Computed values

Crystal; Symmetry; Theory; Effective mass of electrons [m0]
TlAcNb2O7; P4/mmm; r2SCAN meta-GGA; 0.58
dibismuth trimolybdenum dodecaoxide; C2/c; r2SCAN meta-GGA; 3.60
KSeBr3; P21/m; r²SCAN+rVV10; 4.50
OsSe2Br12; C2/m; r²SCAN+rVV10; 9.50
Al(NH3)2F3; C2/m; r²SCAN+rVV10; 0.54
Tl2CdSe4; I-4; r²SCAN+rVV10; 0.09
NaTlNpCl6; P-31c; r²SCAN+rVV10; 29.00
KMnBr5; P-1; r²SCAN+U+rVV10; 2.00